{"compound": "COOH* → CO₂* + H* on Ru(0001) already carrying 11.8 × 10¹⁴ O adatoms/cm²", "system": "lateral cell area: 1.02 nm²", "method": "r²SCAN+rVV10//rev-vdW-DF2", "remark": "the same calculation in rev-vdW-DF2 missed its lab check on clean surfaces' barriers; it binds differently on the clean surface", "difference in gas-referenced transition-state energy between the covered and clean surfaces (covered − clean) [eV]": 1.31}
{"compound": "O₂ dissociation (O₂* → 2 O*) on Rh(111) with 3.0 preadsorbed CH₂CHCH₂ per nm²", "system": "lateral cell area: 1.01 nm²", "method": "rev-vdW-DF2", "remark": "this method missed its lab check on clean surfaces' barriers; the clean surface's value is doubtful", "difference in gas-referenced transition-state energy between the covered and clean surfaces (covered − clean) [eV]": -0.19}
{"compound": "the reaction Mo((CH3)3CN)2(N(CH3)2)2* → Mo((CH3)3CN)2(CH3NCH2)(N(CH3)2)* + H* on Mo(110) precovered with 9.1 NH per nm²", "system": "1.75 nm² cell", "method": "r²SCAN+rVV10//rev-vdW-DF2", "remark": "the same calculation in rev-vdW-DF2 missed its lab check on clean surfaces' barriers; the layer rearranges into a higher form than its reference, and a lower one may exist; it binds differently on the clean surface", "difference in gas-referenced transition-state energy between the covered and clean surfaces (covered − clean) [eV]": 3.95}
{"compound": "reaction CH3OH* → CH3* + OH* on Ir(111) precovered with 1.9 (EtCp) per nm²", "system": "lateral cell area: 1.61 nm²", "method": "optB88-vdW//rev-vdW-DF2", "remark": "the same calculation in rev-vdW-DF2 missed its lab check on clean surfaces' barriers; it binds differently on the clean surface; the clean surface's cell may differ in width", "difference in gas-referenced transition-state energy between the covered and clean surfaces (covered − clean) [eV]": -0.15}
{"compound": "the reaction Cu(acac)2* → Cu(CH3C(O)CHC(CH2)O)(acac)* + H* on Al-terminated θ-CuAl2(001) precovered with 1.1 acac per nm²", "system": "1.83 nm² cell, acac: acetylacetonate", "method": "rev-vdW-DF2", "remark": "this method missed its lab check on clean surfaces' barriers; the clean surface's value is doubtful", "difference in gas-referenced transition-state energy between the covered and clean surfaces (covered − clean) [eV]": -0.42}